DFT (PBEsol) run on La2Rh2Pd [P4/mbm] finished: formation energy from the elements = -0.63 eV atom⁻¹
DFT (PBEsol) run on Ag7Cu2 intermetallic [C2/m] finished: formation energy from the elements = 0.04 eV atom⁻¹
DFT-LDA run on Nb5Pd4Au intermetallic [P4/mmm] (remark: doubtful: it includes the strain energy of another functional's geometry) finished: formation energy from the elements = -0.29 eV atom⁻¹
MACE-MPA-0 (machine-learned potential) run on Co4Pt3Pd2Ni intermetallic [P4/mmm] finished: formation energy from the elements = -0.03 eV atom⁻¹
DFT (PBEsol) run on Ga8Al3 [C2/m] finished: formation energy from the elements = 0.02 eV atom⁻¹
r2SCAN meta-GGA run on AgLiSO4 [I-4] finished: formation energy from the elements = -1.54 eV atom⁻¹
r2SCAN meta-GGA run on SrAgCu [I-4m2] finished: formation energy from the elements = -0.14 eV atom⁻¹
HSE06 hybrid DFT run on Sc4Hf4Bi3As (scandium hafnium bismuth arsenide) [I4mm] (remark: doubtful: it includes the strain energy of another functional's geometry) finished: formation energy from the elements = -0.59 eV atom⁻¹
PBEsol+D3(BJ) run on caesium iodate [Pmn21] (remark: doubtful: it includes the strain energy of another functional's geometry) finished: formation energy from the elements = -1.12 eV atom⁻¹ [measured: CsIO3 (phase not stated): formation enthalpy -526.3 kJ/mol (298 K)]
DFT (PBEsol) run on indium monophosphide [P42/mnm] finished: formation energy from the elements = -0.14 eV atom⁻¹ [measured: InP (F-43m): formation enthalpy -22 kcal/mol]
BEEF-vdW run on Ba2Au2Sn intermetallic [Immm] (remark: doubtful: it includes the strain energy of another functional's geometry) finished: formation energy from the elements = -0.75 eV atom⁻¹
PET-OMAD-S (machine-learned potential) run on Zr4GaSnC2 (zirconium gallium tin carbide) [P-6m2] finished: formation energy from the elements = -0.85 eV atom⁻¹
MS1 run on Al6P5As [C222] (remark: doubtful: it includes the strain energy of another functional's geometry) finished: formation energy from the elements = -0.75 eV atom⁻¹
MACE-MPA-0 (machine-learned potential) run on CrRu8 [I4/mmm] finished: formation energy from the elements = 0.11 eV atom⁻¹
PBEsol+D3(BJ) run on InGa5Sb3BiAs2 [Pm] (remark: doubtful: it includes the strain energy of another functional's geometry) finished: formation energy from the elements = -0.06 eV atom⁻¹
WC run on VGe (vanadium germanide) [P213] (remark: doubtful: it includes the strain energy of another functional's geometry) finished: formation energy from the elements = -0.29 eV atom⁻¹